compound; space group; method; remark; result
BaLaAu2Zn2; P-3m1; r2SCAN; -; "mean net atomic charge of Ba from Bader analysis 1.27 e; mean net atomic charge of La from Bader analysis 1.55 e; mean net atomic charge of Au from Bader analysis -1.30 e; mean net atomic charge of Zn from Bader analysis -0.11 e"
Sr3InP3; Pnma; HSE06; -; theoretical bandgap energy 1.4 eV
In5Se; C2/m; r2SCAN; -; "width of the photon-energy range with hyperbolic dispersion 0.00 eV; interband ε_2 averaged over 800–2500 nm 54"
Sc7Au3N2; Cmmm; r2SCAN; metallic, and in good metals electrons carry most of the heat; "bulk-to-shear modulus ratio 1.95; compressional wave velocity 5.26 km/s; shear wave velocity 2.90 km/s; average elastic wave velocity v_m 3.23 km/s; Debye temperature 374 K; minimum phonon thermal conductivity 0.93 W/m-K"